Simulation summary

formula; space group; system; theory; electron deformation potential [eV]
marcasite-type RuAs2; Pnnm, no. 58; -; strained cells' levels (r2SCAN, without spin-orbit coupling); 1.5
perovskite-type CdGeO3; -; temperature: 300, bands: hse06, carriers: electrons, doping: 19; strained cells' levels (r2SCAN, without spin-orbit coupling); 10.5
YCuZnAs2; P3m1, no. 156; temperature: 900, bands: hse06, carriers: electrons, doping: 19; strained cells' levels (r2SCAN, without spin-orbit coupling); 1.5
Al2Te5; I4/m; temperature: 300, bands: hse06, carriers: electrons, doping: 19; strained cells' levels (r2SCAN, without spin-orbit coupling); 2.7
CdAsP; I2_12_12_1, no. 24; temperature: 600, bands: hse06, carriers: electrons, doping: 19; strained cells' levels (r2SCAN, without spin-orbit coupling); 4.0
ordered CdSb0.5As0.5; P2_12_12_1, no. 19; temperature: 600, bands: hse06, carriers: electrons, doping: 19; strained cells' levels (r2SCAN, without spin-orbit coupling); 2.6
sulvanite-type Cu3VSe4; -; temperature: 300, bands: hse06, carriers: electrons, doping: 19; strained cells' levels (r2SCAN, without spin-orbit coupling); 1.7
KSb2Se4; P-1, no. 2; -; strained cells' levels (r2SCAN, without spin-orbit coupling); 1.0
AgAu2NbTe4; P-42m; temperature: 900, bands: hse06, carriers: electrons, doping: 19; strained cells' levels (r2SCAN, without spin-orbit coupling); 1.9
alpha-Sb2Te3; -; -; strained cells' levels (r2SCAN, without spin-orbit coupling); 3.6
CuIn3Se5; P1, no. 1; -; strained cells' levels (r2SCAN, without spin-orbit coupling); 2.5
Cu3Au3Ta2Te8; R3m; temperature: 900, bands: hse06, carriers: electrons, doping: 19; strained cells' levels (r2SCAN, without spin-orbit coupling); 0.6